Simulation summary

Ga5P2As2Sb in R3m, +1% biaxial strain in the (10-10) plane, other dimensions held by DFT-HSE06 => calculated smallest direct gap 0.359 eV, energy relative to the unstrained cell 2.569 meV/atom, mean in-plane stress, positive in tension 1.783 GPa
rhombohedral Sb2Se2Te in R3m, no. 160, uniaxial strain ε = -3% along [0001] by HSE06+D3(BJ) => calculated smallest direct gap 0.323 eV, energy relative to the unstrained cell 3.650 meV/atom, uniaxial stress, positive in tension -1.479 GPa
tetragonal AlBO4Zn in I-4, no. 82, +0.8% isotropic strain within the (001) plane by DFT-r2SCAN => calculated smallest direct gap 5.009 eV
GeCl3 in R-3 by HSE06+D3 => calculated smallest direct gap 4.892 eV
monoclinic potassium lead hafnium telluride (K2PbHfTe4) in P2/m, no. 10 by DFT-HSE06 => calculated smallest direct gap 1.009 eV
tetragonal BeCN2 in I-4m2, no. 119, at 5 GPa by PBE0-1/3 => calculated smallest direct gap 6.886 eV
triclinic Al2BaSe6Si in P1, no. 1, +1.2% isotropic strain within the (010) plane by evGW0@PBEsol => calculated smallest direct gap 3.849 eV
rhombohedral indium aluminum arsenide (In5Al2As7) in R3m, no. 160, using the In5Al2P7 cell parameters by DFT-HSE06 => calculated smallest direct gap 1.488 eV
tetragonal magnesium zinc selenide (MgZnSe2) in P-4m2, no. 115, at 6 GPa by DFT (LDA) => calculated smallest direct gap 2.226 eV
trigonal Al3InP3Sb in P3m1, no. 156 by PBE0 => calculated smallest direct gap 1.700 eV
monoclinic GeS2Se2Sn in Pm, no. 6, using the HfSnS2Se2 cell parameters by DFT-HSE06 => calculated smallest direct gap 1.320 eV
tetragonal AsGa4NP2 in I-42m, no. 121, [110]–[001] shear strain: +3.6% by DFT-HSE06 => calculated smallest direct gap 1.418 eV, energy relative to the unstrained cell 6.014 meV/atom, shear stress 2.941 GPa
tetragonal magnesium zinc selenide (MgZn4Se5) in I-4, no. 82 by DFT-r2SCAN => calculated smallest direct gap 2.144 eV
monoclinic ruthenium diselenide in C2/m, no. 12, [001]–[010] shear strain: +3.6% by optB86b-vdW (remark: doubtful: the gap is so narrow that the bands may be crossed or inverted) => calculated smallest direct gap 0.175 eV
trigonal S3SeTe2Zr3 in P31m, no. 157 by r²SCAN+D3(BJ)-ATM => calculated smallest direct gap 0.922 eV
LaLuV2O8 in I-4m2 by DFT-HSE06 => calculated smallest direct gap 4.640 eV
hexagonal rubidium actinium selenide (RbAcSe2) in P63/mmc, no. 194, using the RbAcTe2 cell parameters by DD-r²SCANH => calculated smallest direct gap 3.981 eV
monoclinic Cd2OTe3Zn2 in C2, no. 5 by r²SCAN0 => calculated smallest direct gap 1.712 eV
rhombohedral Al3As3Ga2P2 in R3m, no. 160 by DFT (LDA) => calculated smallest direct gap 1.159 eV
rhombohedral lithium bismuth sulfide (LiBiS2) in R-3m, no. 166 by GW (G0W0 from PBE) => calculated smallest direct gap 1.980 eV
MgZn7O8 in P3m1, -1.5% biaxial strain in the (0001) plane by DFT-HSE06 => calculated smallest direct gap 2.809 eV
monoclinic Ge2S2Se4Te in C2, no. 5 by DFT-HSE06 (remark: doubtful) => calculated smallest direct gap 1.176 eV
orthorhombic magnesium zinc telluride (Mg2Zn3Te5) in Imm2, no. 44 by DFT-HSE06 => calculated smallest direct gap 2.527 eV
CuGaSe2 in I-42d, on the lattice of CuInSe2 by PBE0 => calculated smallest direct gap 1.611 eV; vs experiment: unstrained CuGaSe2 (I-42d): band gap 1.64 eV